| Formula | Symmetry | Case | Method | Remark | Result |
|---|---|---|---|---|---|
| AgNi2AlTe4 | I-42m, no. 121 | at the lattice parameters of AgZn2AlTe4 | MS-PBEl | - | density of states within about 0.2 eV of the Fermi level 0.788 states/eV per atom |
| Pt2Pd3Si4 | P3m1, no. 156 | - | r²SCAN+D3(BJ)-ATM+SOC | - | density of states within about 0.2 eV of the Fermi level 0.382 states/eV per atom |
| γ''-NbNi3 | - | under biaxial strain of +1.5% in the (001) plane, other dimensions fixed | vdW-DF-cx | - | density of states within about 0.2 eV of the Fermi level 0.448 states/eV per atom; mean Fermi velocity 3.839 10⁵ m/s |
| MoMn3Te4 | P-43m, no. 215 | - | SOGGA | doubtful | density of states within about 0.2 eV of the Fermi level 0.798 states/eV per atom; spin polarisation near the Fermi level 31.23 %; largest spin moment on one atom 3.269 μB |
| Nb3MoRu2 | P4/mmm, no. 123 | (001) in-plane biaxial strain of +1% | GGA-PBEsol | - | density of states within about 0.2 eV of the Fermi level 0.798 states/eV per atom; energy relative to the unstrained cell 3.488 meV/atom; mean in-plane stress, positive in tension 4.049 GPa |
| Mn2SeTe | Pmmn, no. 59 | - | WC | not the ground state | density of states within about 0.2 eV of the Fermi level 0.545 states/eV per atom; spin polarisation near the Fermi level -12.10 %; largest spin moment on one atom 4.146 μB |
| CoPtAl6 | P-6m2, no. 187 | - | GGA-PBEsol | - | density of states within about 0.2 eV of the Fermi level 0.356 states/eV per atom |
| CrSn3 | I4/mmm, no. 139 | - | r²SCAN+rVV10 | - | density of states within about 0.2 eV of the Fermi level 0.462 states/eV per atom; spin polarisation near the Fermi level 12.33 %; largest spin moment on one atom 4.324 μB |
| Ta3Ru | P4/mmm, no. 123 | (001) in-plane biaxial strain of +1.5% | optPBE-vdW | - | density of states within about 0.2 eV of the Fermi level 0.479 states/eV per atom; mean Fermi velocity 5.143 10⁵ m/s; energy relative to the unstrained cell 8.650 meV/atom; mean in-plane stress, positive in tension 5.243 GPa |
| Co3Si | P6_3/mmc, no. 194 | [1-100] axis strained uniaxially by -1.5% | r²SCAN+rVV10 | - | density of states within about 0.2 eV of the Fermi level 0.890 states/eV per atom; energy relative to the unstrained cell 2.935 meV/atom; uniaxial stress, positive in tension -6.278 GPa |
| TaMo8 | I4/mmm, no. 139 | (100) in-plane biaxial strain of +0.5% | GGA-PBEsol | - | density of states within about 0.2 eV of the Fermi level 0.562 states/eV per atom; energy relative to the unstrained cell 1.144 meV/atom; mean in-plane stress, positive in tension 2.564 GPa |
| TiNbMn4 | F-43m | - | r²SCAN+rVV10 | doubtful | density of states within about 0.2 eV of the Fermi level 0.505 states/eV per atom; spin polarisation near the Fermi level 46.24 %; largest spin moment on one atom 1.961 μB |
| In3GaP4 | R-3m | at 3 GPa | TASK | doubtful | density of states within about 0.2 eV of the Fermi level 0.416 states/eV per atom |
| PdAuCu3 | C2/c | +3% shear strain between [010] and [100] | r²SCAN | - | density of states within about 0.2 eV of the Fermi level 0.290 states/eV per atom; energy relative to the unstrained cell 2.553 meV/atom; shear stress 2.033 GPa |
| BaZrPd2Sb2 | P-3m1, no. 164 | (0001) in-plane biaxial strain of -1.5% | MS-PBEl | - | density of states within about 0.2 eV of the Fermi level 0.482 states/eV per atom; energy relative to the unstrained cell 6.450 meV/atom; mean in-plane stress, positive in tension -2.757 GPa |
| MgCoAu2B | P4/mmm, no. 123 | - | GGA-PBEsol | - | density of states within about 0.2 eV of the Fermi level 0.556 states/eV per atom; spin polarisation near the Fermi level -33.25 %; largest spin moment on one atom 0.800 μB |